Calculated properties

compound; space group; case; functional; remark; result
SnZn5Ti2; Pbam; substitutional Cd on the Zn site (site 3 of 3), sublattice concentration 1/20; r²SCAN; -; "lattice constant a 5.658 Å; lattice constant b 11.27 Å; lattice constant c 3.956 Å; mean distance from the doped site to its 12 nearest neighbours 2.849 Å; change in volume per atom 1.381 %"
Sr5Ga2Bi; Fmmm; Zn substituting for Ga, 1 in 8; HISS; doubtful: the average over energy may be far from the value at the Fermi level itself, and can even change the other way; density of states within about 0.4 eV of the Fermi level 0.665 states/eV per atom
Ni8Mo; I4/mmm; (100) face, 7.4 Å slab; AM05; doubtful: it includes the strain energy of another functional's geometry; surface energy 3.00 J/m2
Al2Fe; Fd-3m; neutral Al-site vacancy (12-fold site), in the aluminum-rich limit, using a cell of 24 atoms; SCAN+rVV10; doubtful: it includes the strain energy of another functional's geometry; formation energy 2.53 eV